Computed values

compound, symmetry, method, result
In4Se3 (tetraindium triselenide), "Pnnm, No. 58", r2SCAN+rVV10, average Bader volume of In 24.4 Å3; average Bader volume of Se 32.1 Å3
Mg2CoCr3S8, R-3m, r²SCAN, average Bader volume of Mg 6.4 Å3; average Bader volume of Co 9.6 Å3; average Bader volume of Cr 9.8 Å3; average Bader volume of S 25.6 Å3
double perovskite La2MgRhO6, -, r²SCAN, average Bader volume of La 17.5 Å3; average Bader volume of Mg 4.4 Å3; average Bader volume of Rh 10.5 Å3; average Bader volume of O 12.2 Å3
sodium vanadium oxide NaV2O4, "C2/c, No. 15", r2SCAN+U, average Bader volume of Na 9.0 Å3; average Bader volume of V 7.3 Å3; average Bader volume of O 14.7 Å3
strontium iron phosphide SrFe5P3, "Cmcm, No. 63", r²SCAN, average Bader volume of Sr 17.2 Å3; average Bader volume of Fe 11.6 Å3; average Bader volume of P 18.5 Å3
yttrium palladium zinc silicide Y2Pd3ZnSi4, "P-4m2, No. 115", r²SCAN, average Bader volume of Y 15.3 Å3; average Bader volume of Pd 20.9 Å3; average Bader volume of Zn 14.2 Å3; average Bader volume of Si 15.8 Å3
Sr6N3Br2Cl, "P-3m1, No. 164", r²SCAN, average Bader volume of Sr 19.1 Å3; average Bader volume of N 23.0 Å3; average Bader volume of Br 36.3 Å3; average Bader volume of Cl 31.9 Å3
Ba2MgC6O6N6, "R-3, No. 148", r²SCAN, average Bader volume of Ba 23.9 Å3; average Bader volume of Mg 4.9 Å3; average Bader volume of C 4.0 Å3; average Bader volume of O 14.1 Å3; average Bader volume of N 13.0 Å3